DFT results

formula, symmetry, system, method, remark, result
AsKLi2, "Pmmn, orthorhombic", -, r2SCAN meta-GGA, -, highest Γ-point phonon frequency of the simulation cell 449.3 cm⁻¹
alpha-CF4, -, -, DD-r2SCANH, -, theoretical E_g (direct) 17.32 eV
PbTe3, "P4/mmm, tetragonal", -, HSE06 hybrid DFT, -, incompressibility 48 GPa
Au2Cd2MgY, "P-3m1, trigonal", -, PET-OMAD-S (machine-learned potential), -, incompressibility 80 GPa
V2GaC, P63/mmc, "+3.6% uniaxial strain along [11-20], other dimensions held", HSE06 hybrid DFT, without LO-TO splitting, top zone-centre optical mode 709 cm⁻¹
Mo4N3, I4/mmm, on the lattice of Nb4N3, PET-OMat-S (machine-learned potential), -, lowest optical phonon frequency at Γ (imaginary shown as negative) -192.0 cm⁻¹
CuRh5, "P4/mmm, tetragonal", -, vdW-DF2, -, mean atomic volume 15.1 A^3/atom
CaMgZn2Al, I-4m2, +1.5% biaxial strain in the (001) plane, r2SCAN+D3(BJ)-ATM, -, mean atomic volume 20.6 A^3/atom